formula  symmetry  functional  states at the Fermi level [per eV per atom]
ScPt2Ga  I4/mmm  DFT (r2SCAN)  0.18
ScZnAl  P-6m2  DFT (r2SCAN)  0.62